| Compound | Symmetry | System | Functional | Result | observed |
|---|---|---|---|---|---|
| LaMg3Sb3 | R-3, No. 148 | (11-23) surface | RPBE | ΔE_H (RPBE) 0.96 eV; ΔE_OH* (RPBE) -0.16 eV; RPBE adsorption energy of H relative to that of OH 1.12 eV | - |
| AlSbI6 | C2/m, No. 12 | - | r²SCAN+rVV10 | density ρ 4.48 g/cm³; formation energy ΔEcp relative to the most competing phases 5 meV atom⁻¹; crystal binding energy relative to isolated atoms 2.45 eV per atom | AlSbI6 (monoclinic): density = 4.39 g/cm³ (calculated from X-ray cell) |